Computed values

monoclinic In5AlGa2P3Sb5 [#6] / WC (remark: doubtful: it includes the strain energy of another functional's geometry) / enthalpy of formation -0.11 eV/atom